DFT results

formula  symmetry  case  theory  remark  result
Ti4NiAg  P4/mmm  (001) surface  r²SCAN  -  work function 4.12 eV
Cu3Au-type La3In  Pm-3m  -  GGA-PBEsol  -  mean surface energy of the equilibrium shape 0.893 J/m²; share of the equilibrium shape on its main form of face 66 %; flatness of the equilibrium shape 1; elongation of the equilibrium shape 1; sphericity of the equilibrium shape 0.93; formation energy of a 5 nm particle -0.104 eV per atom
Zn2SiO4 (zinc silicate)  R-3, No. 148  point defect Cr(Si)  r²SCAN, against HSE06's band edges  -  defect's donor level, below the conduction-band bottom 2.54 eV; defect's acceptor level, above the valence-band top 4.74 eV; defect's deepest level, from the nearer band edge 2.29 eV; peak of the defect's emission 1.61 eV; defect's classical barrier to capture 0.70 eV
(210) La3PBr3 surface  I4_132, No. 214  -  r²SCAN  perhaps lowered by a distortion  surface energy 0.55 J/m²
(210) cubic scandium dodecaboride surface  -  -  r²SCAN+rVV10  -  surface energy 3.01 J/m²
Ba2ZnSi2O7  C2/c, No. 15  -  r²SCAN+rVV10  -  density-of-states mass of the electrons 0.43 mₑ; density-of-states mass of the holes 4.24 mₑ; electrons' least distance to the next band, among the states near their edge 0.92 eV; electron mass in the lightest direction 0.43 mₑ; electron mass in the heaviest direction 0.45 mₑ; distance from the electrons' edge to the other spin's 0.00 eV
(11-26) CaY2O surface  R-3m, No. 166  -  r²SCAN  -  work function 2.82 eV
1T-titanium disulfide  -  point defect Na(i)  a hydrogen-like model (on r²SCAN+rVV10's band mass)  a hydrogen-like estimate  defect's donor level, below the conduction-band bottom 0.00 eV; defect's deepest level, from the nearer band edge 0.00 eV
LaScNiP2  P-3m1  (01-13) surface, no spin  r²SCAN  -  surface energy 1.31 J/m²
NiAgBi2  P-3m1, No. 164  -  r²SCAN+rVV10  -  bulk modulus 82 GPa
Zn2SnSiAs4  I-4  (100) surface  r²SCAN  -  adsorption energy of whole CO2 in r2SCAN -0.19 eV
(100) Y2MoTe3O12 surface  Pnma, No. 62  -  r²SCAN+rVV10  -  semilocal electron affinity 3.57 eV; semilocal ionisation energy 6.85 eV